Computed values

## Mo2IrB2 (Pnnm)
DFT-PBE results
ρ: 11.89 g cm⁻³
formation energy with respect to competing phases: 38 meV/atom
cohesive energy of the solid: 6.91 eV per atom
electronic DOS g(E_F): 0.51 per eV per atom

## PbCr₃O₆ (C2/m, #12)
r²SCAN+rVV10 results
ρ: 5.96 g cm⁻³
formation energy with respect to competing phases: 67 meV/atom
cohesive energy of the solid: 5.27 eV per atom
electronic DOS g(E_F): 0.12 per eV per atom

## AgMnTeO₆ (C2, #5)
DFT-PBE results
ρ: 5.73 g cm⁻³
formation energy with respect to competing phases: 17 meV/atom
cohesive energy of the solid: 4.04 eV per atom
electronic DOS g(E_F): 0.16 per eV per atom

## TcBe₂ (P6₃/mmc, #194)
DFT-PBE results
ρ: 6.59 g cm⁻³
formation energy with respect to competing phases: -167 meV/atom
cohesive energy of the solid: 5.18 eV per atom
electronic DOS g(E_F): 0.41 per eV per atom

## SrI₂ (P6₃/m, #176)
r²SCAN+rVV10 results
ρ: 3.81 g cm⁻³
formation energy with respect to competing phases: 36 meV/atom
cohesive energy of the solid: 3.52 eV per atom
observed: SrI2 (Pbca): density = 4549 kg/m³ (298 K), cohesive energy = 225.5 kcal/mol

## YBi3O6 (R-3)
DFT-r2SCAN results
ρ: 7.79 g cm⁻³
formation energy with respect to competing phases: 88 meV/atom
cohesive energy of the solid: 4.66 eV per atom

## MAX-phase Cr₂GaN
DFT-r2SCAN results
ρ: 6.70 g cm⁻³
formation energy with respect to competing phases: 32 meV/atom
cohesive energy of the solid: 4.11 eV per atom
electronic DOS g(E_F): 0.48 per eV per atom
observed: density = 6.82 g/cm³ (theoretical density from lattice parameters)

## Ca₃As₂ (R3̄c, #167)
r²SCAN+rVV10 results
ρ: 2.92 g cm⁻³
formation energy with respect to competing phases: 62 meV/atom
cohesive energy of the solid: 3.87 eV per atom
observed: Ca3As2 (phase not stated): density = 3.031 g/cm³ (298 K)

## Ba₂Cu₅O₆Br₂ (Imm2, #44)
r²SCAN+rVV10 results
ρ: 4.83 g cm⁻³
formation energy with respect to competing phases: 91 meV/atom
cohesive energy of the solid: 4.37 eV per atom

## SiTeS (I212121)
DFT-r2SCAN results
ρ: 3.62 g cm⁻³
formation energy with respect to competing phases: 49 meV/atom
cohesive energy of the solid: 3.68 eV per atom

## triclinic K₂Mo₄O₁₃
DFT-r2SCAN results
ρ: 3.91 g cm⁻³
formation energy with respect to competing phases: 15 meV/atom
cohesive energy of the solid: 5.39 eV per atom

## MgCuAs (P63mc)
DFT-r2SCAN results
ρ: 5.52 g cm⁻³
cohesive energy of the solid: 3.23 eV per atom

## KBeAsO₄ (P6₃, #173)
DFT-r2SCAN results
ρ: 3.31 g cm⁻³
cohesive energy of the solid: 4.79 eV per atom

## Pb₂MnTeO₆ (C2/m, #12)
r²SCAN+U results
ρ: 8.63 g cm⁻³
formation energy with respect to competing phases: 9 meV/atom
observed: Pb2MnTeO6 (cubic, Fm-3m): density = 8.643 g/cm³ (single crystal, X-ray density)

## Cs2CrPS5 (P21)
r²SCAN+rVV10 results
ρ: 3.14 g cm⁻³
formation energy with respect to competing phases: 150 meV/atom
cohesive energy of the solid: 3.63 eV per atom

## BaAg₂SnSe₄ (I222, #23)
DFT-r2SCAN results
ρ: 5.71 g cm⁻³
formation energy with respect to competing phases: -40 meV/atom
cohesive energy of the solid: 3.51 eV per atom
observed: density = 5.88 g/cm³ (orthorhombic, calculated from X-ray cell)

## UPt₂Au₂ (I4/mmm, #139)
DFT-r2SCAN results
ρ: 18.22 g cm⁻³
formation energy with respect to competing phases: 156 meV/atom
cohesive energy of the solid: 5.17 eV per atom
electronic DOS g(E_F): 0.59 per eV per atom

## GdRhBiH₂ (P6₃/mmc, #194)
DFT-r2SCAN results
ρ: 10.23 g cm⁻³
formation energy with respect to competing phases: 66 meV/atom
cohesive energy of the solid: 3.85 eV per atom
electronic DOS g(E_F): 0.22 per eV per atom

## Fe3Ir (Fm-3m)
DFT-r2SCAN results
ρ: 11.74 g cm⁻³
formation energy with respect to competing phases: 7 meV/atom
cohesive energy of the solid: 5.44 eV per atom
electronic DOS g(E_F): 0.28 per eV per atom

## EuY₂Pt₂ (R3̄, #148)
DFT-r2SCAN results
ρ: 9.59 g cm⁻³
formation energy with respect to competing phases: 43 meV/atom
cohesive energy of the solid: 5.41 eV per atom
electronic DOS g(E_F): 0.85 per eV per atom

## ZrSe₂I₂ (C2/m, #12)
r²SCAN+rVV10 results
ρ: 5.12 g cm⁻³
formation energy with respect to competing phases: -8 meV/atom
cohesive energy of the solid: 3.89 eV per atom

## Ca2CoGaO5 (C2)
DFT-r2SCAN results
ρ: 4.51 g cm⁻³
formation energy with respect to competing phases: 44 meV/atom
cohesive energy of the solid: 5.27 eV per atom

## Ba2SrCa4Hg (P4/mmm)
DFT-r2SCAN results
ρ: 3.28 g cm⁻³
cohesive energy of the solid: 1.98 eV per atom
electronic DOS g(E_F): 1.14 per eV per atom

## La₂MnPdO₆ (P2₁/c, #14)
DFT-r2SCAN results
ρ: 7.09 g cm⁻³
cohesive energy of the solid: 5.82 eV per atom